Calculated properties

At the HISS level, interstitial H near the Al₂O₃/GaN(0001) interface (Al₂O₃ on N-face GaN(0001̄), interface 2, 0.8 Å deep in the GaN, 1 N neighbours for q = +1, 3 Al for q = -1) (remark: one site in one model; a metastable level in HSE06; the H stays a proton, with its electrons on the stack's own atoms; its depth differs with its charge; the same calculation in HSE06 missed its lab check) shows a defect transition level (0/-1) above EV of GaN of 1.75 eV.